Calculations on LaAlO3 in its perovskite form ((111) epilayer, in-plane strain +2%, space group R-3c, pseudocubic a ≤ b ≤ c, monodomain, strain clamped, T = 0 K) with r2SCAN+rVV10 with PBEsol's Born charges and ε∞ (remark: not checked against measurements) yield a ΔD/(ε_0 ΔE) normal to the film between E = ±1 MV/cm of 27.9, a field-induced polarization perpendicular to the film at 1 MV/cm of 2.38 μC cm⁻² and an energy-storage density W at 1 MV/cm normal to the film of 1.20 J/cm³.
Calculations on the anatase polymorph of TiO2 ((100) film at -0.5% biaxial strain, space group Imma, the ideal anatase cell's axes, single domain at 0 K and fixed strain) with LDA (remark: the same calculation in r2SCAN+rVV10 missed its lab check) yield a ΔD/(ε_0 ΔE) normal to the film between E = ±1 MV/cm of 56.1, a field-induced polarization perpendicular to the film at 1 MV/cm of 4.88 μC cm⁻² and an energy-storage density W at 1 MV/cm normal to the film of 2.42 J/cm³.
Calculations on rutile TiO2 with 1 Ge for Ti in 8 formula units ((101) film clamped to the lattice of SnO2, space group P1, the ideal rutile cell's axes, single domain at 0 K and fixed strain) with r2SCAN+rVV10 with PBEsol's Born charges and ε∞ (remark: this method missed its lab check; the cell is polar, so this may be a frozen ferroelectric's response; undoped rutile TiO2 comes out much too soft) yield a ΔD/(ε_0 ΔE) normal to the film between E = ±1 MV/cm of 72.1, a change in out-of-plane polarization from 0 to 1 MV/cm, for the stiffer sign of the field of 6.20 μC cm⁻² and a capacitive energy density at 1 MV/cm (E ⊥ film plane, stiffer bias direction) of 3.04 J/cm³.
Calculations on rutile-type TiO2 with 1 substitutional Gd on the Ti sublattice and 1 interstitial H per 8-formula-unit cell (configuration: lowest energy found, geometry: stress-free, space group: P1, axes: ideal rutile with a ≤ b, single domain, 0 K, fixed strain) with PBEsol (remark: the same calculation in r2SCAN+rVV10 missed its lab check; the cell is polar, so this may be a frozen ferroelectric's response; undoped rutile TiO2 comes out much too soft) yield a relative permittivity ε_r in the c direction from the D–E chord between ±1 MV/cm of 69.9, a field-induced polarisation along c at 1 MV/cm, stiffer sense of 5.94 μC cm⁻², a U_stored (1 MV/cm, E ∥ c, stiffer polarity) of 2.91 J/cm³, an induced polarization P_ind at E = 1 MV/cm (along c, softer polarity) of 6.27 μC cm⁻² and an ESD at 1 MV/cm (along c, softer polarity) of 3.15 J/cm³.
With PBEsol, we obtain for a (110)-stacked superlattice of MgO and BeO, both in the sodium chloride structure (1 and 1 cation planes in turn, stress-free, space group P21, pseudocubic axes a ≤ b, single domain at 0 K and fixed strain) (remark: not checked against measurements; the rock-salt cell is probably only metastable; r2SCAN+rVV10 misses the rise in permittivity seen in real (Be,Mg)O films) a k value normal to the layers between fields of ±1 MV/cm of 8.09, a dielectric polarisation induced along the layer normal by a 1 MV cm⁻¹ field of 0.63 μC cm⁻² and a dielectric energy density under a field of 1 MV/cm applied normal to the layers of 0.31 J/cm³.
Calculations on rutile TiO2 with 2 Lu for Ti and 1 O vacancy in 16 formula units (lowest arrangement found, stress-free, space group P1, the ideal rutile cell's axes a ≤ b, single domain at 0 K and fixed strain) with LDA (remark: the same calculation in r2SCAN+rVV10 missed its lab check; the rutile cell can't hold a distortion that may lower it; the cell is polar, so this may be a frozen ferroelectric's response; undoped rutile TiO2 comes out much too soft) yield a relative permittivity ε_r in the c direction from the D–E chord between ±1 MV/cm of 213, a field-induced polarisation along c at 1 MV/cm, stiffer sense of 13.99 μC cm⁻², a U_stored (1 MV/cm, E ∥ c, stiffer polarity) of 6.26 J/cm³, an induced polarization P_ind at E = 1 MV/cm (along c, softer polarity) of 23.58 μC cm⁻² and an ESD at 1 MV/cm (along c, softer polarity) of 10.27 J/cm³.
With LDA, we obtain for rutile-phase TiO2 containing 2 La and 1 Mo in place of Ti atoms per 8 formula units (configuration: lowest energy found, geometry: stress-free, space group: P1, axes: ideal rutile with a ≤ b, single domain, 0 K, fixed strain) (remark: the same calculation in r2SCAN+rVV10 missed its lab check; the rutile cell is partly reconstructed; the cell is polar, so this may be a frozen ferroelectric's response; undoped rutile TiO2 comes out much too soft) a ΔD/(ε_0 ΔE) along b between E = ±1 MV/cm of 34.7, a polarization change ΔP along b under a field of 1 MV/cm applied in the stiffer sense of 2.96 μC cm⁻², a charged energy density for a b-axis field of 1 MV/cm with the dielectrically stiffer polarity of 1.47 J/cm³, an electric-field-induced polarisation under 1 MV/cm in the more polarisable sense of the b axis of 3.01 μC cm⁻² and a volumetric capacitive energy density at 1 MV cm⁻¹ along b, for the field sign giving the larger induced polarization of 1.49 J/cm³.
With LDA, we obtain for a (100) superlattice of anatase TiO2 and GeO2 (1 and 1 cation planes in turn, stress-free, space group P21/m, the ideal anatase cell's axes, single domain at 0 K and fixed strain) (remark: the same calculation in r2SCAN+rVV10 missed its lab check) a k value normal to the layers between fields of ±1 MV/cm of 18.4, a dielectric polarisation induced along the layer normal by a 1 MV cm⁻¹ field of 1.54 μC cm⁻² and a dielectric energy density under a field of 1 MV/cm applied normal to the layers of 0.77 J/cm³.
With PBEsol, we obtain for anatase TiO2 with 1 Zr for Ti in 16 formula units (stress-free, space group P-4m2, the ideal anatase cell's axes a ≤ b, single domain at 0 K and fixed strain) (remark: the same calculation in r2SCAN+rVV10 missed its lab check) a ΔD/(ε_0 ΔE) along b between E = ±1 MV/cm of 69.1, a field-induced polarization along b at 1 MV/cm of 6.03 μC cm⁻² and an energy-storage density W at E = 1 MV/cm (E ∥ b) of 2.97 J/cm³.
With LDA, we obtain for TiO2 in its rutile form ((100) film clamped to the lattice of SnO2, space group Pnn2, the ideal rutile cell's axes, single domain at 0 K and fixed strain) (remark: the same calculation in r2SCAN+rVV10 missed its lab check; the cell is polar, so this may be a frozen ferroelectric's response; undoped rutile TiO2 comes out much too soft) a ΔD/(ε_0 ΔE) normal to the film between E = ±1 MV/cm of 47.1, a field-induced polarization perpendicular to the film at 1 MV/cm of 4.08 μC cm⁻² and an energy-storage density W at 1 MV/cm normal to the film of 2.03 J/cm³.
With PBEsol, we obtain for rutile TiO2 with 1 Ba for Ti and 2 F for O in 8 formula units (lowest arrangement found, stress-free, space group Imm2, the ideal rutile cell's axes a ≤ b, single domain at 0 K and fixed strain) (remark: the same calculation in r2SCAN+rVV10 missed its lab check; the rutile cell is partly reconstructed; undoped rutile TiO2 comes out much too soft) a ΔD/(ε_0 ΔE) along b between E = ±1 MV/cm of 33.9, a polarization change ΔP along b under a field of 1 MV/cm applied in the stiffer sense of 2.90 μC cm⁻², a charged energy density for a b-axis field of 1 MV/cm with the dielectrically stiffer polarity of 1.44 J/cm³, an electric-field-induced polarisation under 1 MV/cm in the more polarisable sense of the b axis of 2.94 μC cm⁻² and a volumetric capacitive energy density at 1 MV cm⁻¹ along b, for the field sign giving the larger induced polarization of 1.46 J/cm³.
Calculations on rutile-phase TiO2 containing 1 N and 1 F in place of O atoms per 8 formula units (most stable configuration found, fully relaxed cell, monoclinic Cm, parent rutile axes with a ≤ b, monodomain, constant strain, T = 0 K) with PBEsol (remark: the same calculation in r2SCAN+rVV10 missed its lab check; the cell is polar, so this may be a frozen ferroelectric's response; undoped rutile TiO2 comes out much too soft) yield a relative permittivity ε_r in the c direction from the D–E chord between ±1 MV/cm of 180, a field-induced polarisation along c at 1 MV/cm, stiffer sense of 15.81 μC cm⁻², a U_stored (1 MV/cm, E ∥ c, stiffer polarity) of 6.85 J/cm³, an induced polarization P_ind at E = 1 MV/cm (along c, softer polarity) of 15.88 μC cm⁻² and an ESD at 1 MV/cm (along c, softer polarity) of 6.99 J/cm³.
With LDA, we obtain for anatase-type TiO2 with Si occupying 4 of the Ti sites in 8 formula units (one SQS supercell relaxed to zero stress, P2221 symmetry, parent anatase axes, a ≤ b, clamped single-domain response at 0 K) (remark: the same calculation in r2SCAN+rVV10 missed its lab check) a ΔD/(ε_0 ΔE) along b between E = ±1 MV/cm of 20.7, a field-induced polarization along b at 1 MV/cm of 1.74 μC cm⁻² and an energy-storage density W at E = 1 MV/cm (E ∥ b) of 0.87 J/cm³.
With LDA, we obtain for perovskite (SrZrO3)_8 containing 4 substitutional Ca at Sr positions (one quasi-random cell, stress-free, space group Pm, pseudocubic axes a ≤ b ≤ c, single domain at 0 K and fixed strain) (remark: not checked against measurements; the perovskite cell's tilts and polarity may come from its cation order; the cell is polar, so this may be a frozen ferroelectric's response) an a-axis large-signal dielectric constant κ for a ±1 MV/cm field swing of 45.3, an induced dipole moment per unit volume along a at 1 MV/cm of 3.93 μC cm⁻² and a volumetric energy density on charging to 1 MV cm⁻¹ along a of 1.96 J/cm³.
With LDA, we obtain for anatase TiO2 co-doped with 1 Sr and 2 Ta on Ti sites per 16 formula units (lowest in energy of the arrangements tried, relaxed to σ_ij = 0, C2 space group, ideal anatase frame with a ≤ b, one domain, fixed-strain response at 0 K) (remark: the same calculation in r2SCAN+rVV10 missed its lab check) a ΔD/(ε_0 ΔE) along b between E = ±1 MV/cm of 47.6, a polarization change ΔP along b under a field of 1 MV/cm applied in the stiffer sense of 4.00 μC cm⁻², a charged energy density for a b-axis field of 1 MV/cm with the dielectrically stiffer polarity of 1.98 J/cm³, an electric-field-induced polarisation under 1 MV/cm in the more polarisable sense of the b axis of 4.25 μC cm⁻² and a volumetric capacitive energy density at 1 MV cm⁻¹ along b, for the field sign giving the larger induced polarization of 2.16 J/cm³.
Calculations on a (110)-stacked superlattice of perovskite-structured SrTiO3 and LaAlO3 (3 and 1 cation planes in turn, stress-free, space group Pmma, pseudocubic axes a ≤ b, single domain at 0 K and fixed strain) with PBEsol (remark: the same calculation in r2SCAN+rVV10 missed its lab check; its symmetry isn't settled; omits the quantum motion that keeps real SrTiO3 non-polar) yield a k value normal to the layers between fields of ±1 MV/cm of 103, a dielectric polarisation induced along the layer normal by a 1 MV cm⁻¹ field of 9.01 μC cm⁻² and a dielectric energy density under a field of 1 MV/cm applied normal to the layers of 4.40 J/cm³.
With PBEsol, we obtain for Sr3Ti2O7 in the Ruddlesden-Popper structure with 4 substitutional Pb on the Sr sublattice per 2-formula-unit cell (lowest arrangement found, stress-free, space group P-1, the ideal Ruddlesden-Popper cell's axes a ≤ b, single domain at 0 K and fixed strain) (remark: the same calculation in r2SCAN+rVV10 missed its lab check; functionals give different space groups) a relative permittivity ε_r in the c direction from the D–E chord between ±1 MV/cm of 97.2, a P_c(E_c = 1 MV/cm) − P_c(0) for a field along c of 8.52 μC cm⁻² and a stored energy density ∫E dP from 0 to 1 MV/cm along c of 4.19 J/cm³.
With LDA, we obtain for CdSnO3 in its perovskite form (equilibrium Pnma lattice, pseudocubic a, b, c from shortest to longest, single domain under constant strain at 0 K) (remark: not checked against measurements) a relative permittivity ε_r in the c direction from the D–E chord between ±1 MV/cm of 93.4, a P_c(E_c = 1 MV/cm) − P_c(0) for a field along c of 8.18 μC cm⁻² and a stored energy density ∫E dP from 0 to 1 MV/cm along c of 3.61 J/cm³.
Calculations on rutile-type TiO2 with 1 substitutional Al on the Ti sublattice and 1 interstitial H per 8-formula-unit cell (lowest-energy configuration found, (001) film under 0% biaxial strain, space group P1, ideal rutile axes with a ≤ b, single domain, constant strain, 0 K) with LDA (remark: the same calculation in r2SCAN+rVV10 missed its lab check; undoped rutile TiO2 comes out much too soft) yield a ΔD/(ε_0 ΔE) normal to the film between E = ±1 MV/cm of 116, a change in out-of-plane polarization from 0 to 1 MV/cm, for the stiffer sign of the field of 10.20 μC cm⁻² and a capacitive energy density at 1 MV/cm (E ⊥ film plane, stiffer bias direction) of 4.93 J/cm³.
Calculations on rutile TiO2 with 1 Hf for Ti in 8 formula units ((101) film clamped to the lattice of IrO2, space group P-1, the ideal rutile cell's axes, single domain at 0 K and fixed strain) with PBEsol (remark: the same calculation in r2SCAN+rVV10 missed its lab check; for one orientation of the dopants; undoped rutile TiO2 comes out much too soft) yield a ΔD/(ε_0 ΔE) normal to the film between E = ±1 MV/cm of 299, a field-induced polarization perpendicular to the film at 1 MV/cm of 26.37 μC cm⁻² and an energy-storage density W at 1 MV/cm normal to the film of 8.79 J/cm³.
Calculations on Al-doped anatase TiO2 with 4 Al substituting for Ti and 2 oxygen vacancies per 8 formula units (lowest in energy of the arrangements tried, relaxed to σ_ij = 0, P1 space group, ideal anatase frame with a ≤ b, one domain, fixed-strain response at 0 K) with PBEsol (remark: the same calculation in r2SCAN+rVV10 missed its lab check; the anatase cell is probably only metastable; the anatase cell is partly reconstructed) yield a ΔD/(ε_0 ΔE) along b between E = ±1 MV/cm of 17.9, a polarization change ΔP along b under a field of 1 MV/cm applied in the stiffer sense of 1.48 μC cm⁻², a charged energy density for a b-axis field of 1 MV/cm with the dielectrically stiffer polarity of 0.74 J/cm³, an electric-field-induced polarisation under 1 MV/cm in the more polarisable sense of the b axis of 1.51 μC cm⁻² and a volumetric capacitive energy density at 1 MV cm⁻¹ along b, for the field sign giving the larger induced polarization of 0.75 J/cm³.
Calculations on Ta/N co-substituted rutile TiO2 (2 Ti-site Ta and 2 O-site N per 8 f.u.) (configuration: lowest energy found, geometry: stress-free, space group: P1, axes: ideal rutile with a ≤ b, single domain, 0 K, fixed strain) with r2SCAN+rVV10 with PBEsol's Born charges and ε∞ (remark: this method missed its lab check; the cell is polar, so this may be a frozen ferroelectric's response; undoped rutile TiO2 comes out much too soft) yield a ΔD/(ε_0 ΔE) along b between E = ±1 MV/cm of 145, a polarization change ΔP along b under a field of 1 MV/cm applied in the stiffer sense of 11.37 μC cm⁻², a charged energy density for a b-axis field of 1 MV/cm with the dielectrically stiffer polarity of 5.27 J/cm³, an electric-field-induced polarisation under 1 MV/cm in the more polarisable sense of the b axis of 14.09 μC cm⁻² and a volumetric capacitive energy density at 1 MV cm⁻¹ along b, for the field sign giving the larger induced polarization of 6.94 J/cm³.
With LDA, we obtain for SrTiO3 in its perovskite form ((111) film clamped to the lattice of CaRuO3, space group P-1, pseudocubic axes a ≤ b ≤ c, single domain at 0 K and fixed strain) (remark: the same calculation in r2SCAN+rVV10 missed its lab check; omits the quantum motion that keeps real SrTiO3 non-polar) a ΔD/(ε_0 ΔE) normal to the film between E = ±1 MV/cm of 173, a field-induced polarization perpendicular to the film at 1 MV/cm of 15.27 μC cm⁻² and an energy-storage density W at 1 MV/cm normal to the film of 6.83 J/cm³.
With r2SCAN+rVV10 with PBEsol's Born charges and ε∞, we obtain for rutile-structured TiO2 with Ti-site Zr substitution (4 in 8 f.u.) (one quasirandom supercell at zero stress, space group Cm, ideal rutile setting a ≤ b, single-domain response at constant strain and 0 K) (remark: this method missed its lab check; the cell is polar, so this may be a frozen ferroelectric's response; its symmetry isn't settled; undoped rutile TiO2 comes out much too soft) a relative permittivity ε_r in the c direction from the D–E chord between ±1 MV/cm of 133, a field-induced polarisation along c at 1 MV/cm, stiffer sense of 9.43 μC cm⁻², a U_stored (1 MV/cm, E ∥ c, stiffer polarity) of 4.39 J/cm³, an induced polarization P_ind at E = 1 MV/cm (along c, softer polarity) of 13.88 μC cm⁻² and an ESD at 1 MV/cm (along c, softer polarity) of 7.07 J/cm³.
Calculations on Ca/F co-substituted rutile TiO2 (1 Ti-site Ca and 2 O-site F per 16 f.u.) (configuration: lowest energy found, geometry: stress-free, space group: P1, axes: ideal rutile with a ≤ b, single domain, 0 K, fixed strain) with PBEsol (remark: the same calculation in r2SCAN+rVV10 missed its lab check; the rutile cell can't hold a distortion that may lower it; undoped rutile TiO2 comes out much too soft) yield a relative permittivity ε_r in the c direction from the D–E chord between ±1 MV/cm of 320, a field-induced polarisation along c at 1 MV/cm, stiffer sense of 25.76 μC cm⁻², a U_stored (1 MV/cm, E ∥ c, stiffer polarity) of 10.32 J/cm³, an induced polarization P_ind at E = 1 MV/cm (along c, softer polarity) of 30.79 μC cm⁻² and an ESD at 1 MV/cm (along c, softer polarity) of 13.27 J/cm³.
Calculations on BaZrO3 in its perovskite form ((001) film at +1% biaxial strain, space group Fmmm, pseudocubic axes a ≤ b, single domain at 0 K and fixed strain) with PBEsol (remark: not checked against measurements; its symmetry isn't settled) yield a ΔD/(ε_0 ΔE) normal to the film between E = ±1 MV/cm of 49.9, a field-induced polarization perpendicular to the film at 1 MV/cm of 4.33 μC cm⁻² and an energy-storage density W at 1 MV/cm normal to the film of 2.16 J/cm³.
With LDA, we obtain for (Ga, Ta) co-doped SrTiO3 perovskite (1 Ga and 1 Ta on Ti sites per 4 f.u.) (lowest arrangement found, stress-free, space group P4/m, pseudocubic axes a ≤ b ≤ c, single domain at 0 K and fixed strain) (remark: the same calculation in r2SCAN+rVV10 missed its lab check; functionals disagree on whether it's polar; omits the quantum motion that keeps real SrTiO3 non-polar) a ΔD/(ε_0 ΔE) along b between E = ±1 MV/cm of 67.0, a field-induced polarization along b at 1 MV/cm of 5.84 μC cm⁻² and an energy-storage density W at E = 1 MV/cm (E ∥ b) of 2.85 J/cm³.
With PBEsol, we obtain for (N, F) co-doped BaTiO3 perovskite (1 N and 1 F on O sites per 8 f.u.) (Cm symmetry, lowest in energy of the configurations tested, zero-stress cell, axes a_pc ≤ b_pc ≤ c_pc, single domain at constant strain and 0 K) (remark: the same calculation in r2SCAN+rVV10 missed its lab check; seems to include a switch that may be irreversible; the cell is polar, so this may be a frozen ferroelectric's response) a ΔD/(ε_0 ΔE) along b between E = ±1 MV/cm of 217, a polarization change ΔP along b under a field of 1 MV/cm applied in the stiffer sense of 7.80 μC cm⁻², a charged energy density for a b-axis field of 1 MV/cm with the dielectrically stiffer polarity of 3.30 J/cm³, an electric-field-induced polarisation under 1 MV/cm in the more polarisable sense of the b axis of 30.40 μC cm⁻² and a volumetric capacitive energy density at 1 MV cm⁻¹ along b, for the field sign giving the larger induced polarization of 4.34 J/cm³.
With LDA, we obtain for the Ruddlesden-Popper phase Sr4Ti3O10 with 1 Al-for-Ti and 1 Nb-for-Ti substitutions per 2 formula units (lowest arrangement found, stress-free, space group C2/m, the ideal Ruddlesden-Popper cell's axes a ≤ b, single domain at 0 K and fixed strain) (remark: the same calculation in r2SCAN+rVV10 missed its lab check; its symmetry isn't settled) a ΔD/(ε_0 ΔE) along b between E = ±1 MV/cm of 69.4, a field-induced polarization along b at 1 MV/cm of 6.05 μC cm⁻² and an energy-storage density W at E = 1 MV/cm (E ∥ b) of 2.93 J/cm³.
Calculations on SrTiO3 in its perovskite form ((110) film clamped to the lattice of SrRuO3, space group Cc, pseudocubic axes a ≤ b, single domain at 0 K and fixed strain) with r2SCAN+rVV10 with PBEsol's Born charges and ε∞ (remark: this method missed its lab check; functionals disagree on how polar it is; seems to include a switch that may be irreversible; the cell is polar, so this may be a frozen ferroelectric's response; its symmetry isn't settled; omits the quantum motion that keeps real SrTiO3 non-polar) yield a ΔD/(ε_0 ΔE) normal to the film between E = ±1 MV/cm of 278, a change in out-of-plane polarization from 0 to 1 MV/cm, for the stiffer sign of the field of 13.23 μC cm⁻² and a capacitive energy density at 1 MV/cm (E ⊥ film plane, stiffer bias direction) of 5.16 J/cm³.
Calculations on rutile TiO2 with 2 Al for Ti and 1 O vacancy in 16 formula units (lowest arrangement found, (101) film at +2% biaxial strain, space group P1, the ideal rutile cell's axes, single domain at 0 K and fixed strain) with LDA (remark: the same calculation in r2SCAN+rVV10 missed its lab check; the rutile cell can't hold a distortion that may lower it; for one orientation of the dopants; seems to include a switch that may be irreversible; the cell is polar, so this may be a frozen ferroelectric's response; undoped rutile TiO2 comes out much too soft) yield a ΔD/(ε_0 ΔE) normal to the film between E = ±1 MV/cm of 205, a change in out-of-plane polarization from 0 to 1 MV/cm, for the stiffer sign of the field of 10.09 μC cm⁻² and a capacitive energy density at 1 MV/cm (E ⊥ film plane, stiffer bias direction) of 4.44 J/cm³.
Calculations on GdScO3 in its perovskite form (pseudomorphic (001) layer, in-plane strain ε_xx = ε_yy = +2%, P21/m, pseudocubic axes b ≥ a, one domain, constant-strain conditions at 0 K) with LDA (remark: not checked against measurements) yield a ΔD/(ε_0 ΔE) normal to the film between E = ±1 MV/cm of 21.2, a field-induced polarization perpendicular to the film at 1 MV/cm of 1.79 μC cm⁻² and an energy-storage density W at 1 MV/cm normal to the film of 0.89 J/cm³.